Simulation summary

tetragonal Sc5O4 (I4/m, #87) by r²SCAN -> cell volume per atom 12.4 Å³ per atom
rhombohedral FeMoO3 (R-3, #148) by r2SCANh -> E_f -1.83 eV/atom
Sr3Ga2Ge4 (P31m) by r²SCAN -> E_f -0.59 eV/atom
Na2PdTeSe (Imm2) by vdW-DF-cx -> E_f -0.70 eV/atom
Sr3La2Al2O7(O2)2 (I4/mmm) by r²SCAN -> density 5.52 g/cm^3, signed distance to the hull of all other phases (positive above) 35 meV/atom, atomization energy per atom 5.88 eV/atom
trigonal FeCo3AlSi (P3m1, #156) by r²SCAN -> rigidity modulus 125 GPa, elastic modulus 314 GPa
calcite LuBO3 (R-3c) by PBE0 -> E_f -3.21 eV/atom
HgZn3Te4 (I-42m) by r2SCAN+rVV10 -> magnetic moment 0.00 μ_B/atom